OH/H-terminated GaN(10$\bar{1}$0) (OH on every top Ga, H on every top N) with 8.1 HF nm⁻² adsorbed, 0.99 nm² supercell by r²SCAN+rVV10 (remark: a rebuilt layer, which a real surface needn't reach; from a provisional projection) → mean ICOHP of the intact Ga–N back bonds before modification, for surface Ga bonded to 1 F of the added atoms -5.52 eV, mean ICOHP of the intact Ga–N back bonds after modification, for surface Ga bonded to 1 added F -5.76 eV